Computed values

r²SCAN+D3(BJ) gives SSe3Te2Zr3 [P3m1] ((0001)-plane biaxial strain: -1.2%) a lattice parameter along the a axis of 3.775 Å, a unit cell dimension c of 19.16 Å, a density of 5.602 g/cm³, an average nearest-neighbour interatomic distance of 2.698 Å, a shortest bond length from S to its first coordination sphere of 2.574 Å and a maximum first-shell bond length around sulfur of 2.574 Å. HSE06+D3 gives C2F6Se [P21/m] (P = 4.5 GPa) a lattice parameter along the a axis of 5.441 Å, a unit-cell edge length b of 7.199 Å, a unit cell dimension c of 5.531 Å, a density of 3.352 g/cm³, an average nearest-neighbour interatomic distance of 1.477 Å and a shortest bond length from C to its first coordination sphere of 1.333 Å. PBE predicts that BFe2Ta4 [Fd-3m] has a lattice parameter along the a axis of 11.78 Å. r²SCAN gives IrRhNi2Al4 [R-3m] a lattice parameter along the a axis of 4.156 Å, a unit cell dimension c of 20.36 Å, a density of 8.513 g/cm³ and an average nearest-neighbour interatomic distance of 2.541 Å. HSE06 gives Br4CdNa2 [Cmmm] (under uniaxial strain of -0.75% in the [001] direction) a lattice parameter along the a axis of 8.572 Å, a unit-cell edge length b of 11.97 Å, a unit cell dimension c of 4.097 Å, a density of 3.777 g/cm³, an average nearest-neighbour interatomic distance of 2.851 Å and a shortest bond length from Cd to its first coordination sphere of 2.796 Å. HSE06 gives a nanosheet of ordered W0.5Mo0.5O3 a lattice parameter along the a axis of 3.690 Å, a unit-cell edge length b of 3.822 Å, an average nearest-neighbour interatomic distance of 1.761 Å, a separation of the outermost nuclei along the surface normal of 6.303 Å, a shortest bond length from W to its first coordination sphere of 1.681 Å and a maximum first-shell bond length around tungsten of 2.043 Å. HSE06 gives ordered Al0.75Ga0.25O [C2] ((001)-plane biaxial strain: -1%) a lattice parameter along the a axis of 4.945 Å, a unit-cell edge length b of 8.208 Å, a unit cell dimension c of 5.005 Å, a density of 3.540 g/cm³, an average nearest-neighbour interatomic distance of 1.885 Å and a shortest bond length from Al to its first coordination sphere of 1.846 Å. r²SCAN predicts that CSiZr2 [P63/mmc] ((0001)-plane biaxial strain: -0.5%) has a lattice parameter along the a axis of 3.308 Å, a unit cell dimension c of 13.61 Å, a density of 5.731 g/cm³, an average nearest-neighbour interatomic distance of 2.441 Å, a shortest bond length from C to its first coordination sphere of 2.307 Å and a maximum first-shell bond length around carbon of 2.307 Å. Experiment gives RhSSb (pyrite-type derivative) a density of 7.79 g/cm³ (298 K, ordered, X-ray density). r²SCAN predicts that RhSSb [Pmn21] has a lattice parameter along the a axis of 3.815 Å, a unit-cell edge length b of 4.982 Å, a unit cell dimension c of 6.076 Å, a density of 7.383 g/cm³, an average nearest-neighbour interatomic distance of 2.458 Å and a shortest bond length from Sb to its first coordination sphere of 2.520 Å. HSE06 predicts that Ge4N8PbSi [I-4] (under uniaxial strain of +0.8% in the [001] direction) has a lattice parameter along the a axis of 6.861 Å, a unit cell dimension c of 7.017 Å, a density of 6.413 g/cm³, an average nearest-neighbour interatomic distance of 1.816 Å, a shortest bond length from Ge to its first coordination sphere of 1.800 Å and a maximum first-shell bond length around germanium of 1.910 Å. r²SCAN+D3(BJ) predicts that V2Pt2S6TeSe [P1] (spins ferromagnetic) has a lattice parameter along the a axis of 6.599 Å, a unit-cell edge length b of 6.804 Å, a unit cell dimension c of 6.807 Å, a density of 6.266 g/cm³ and an average nearest-neighbour interatomic distance of 2.363 Å. r²SCAN gives MoRhTi2 [Fm-3m] a lattice parameter along the a axis of 6.219 Å, a density of 8.134 g/cm³ and an average nearest-neighbour interatomic distance of 2.693 Å.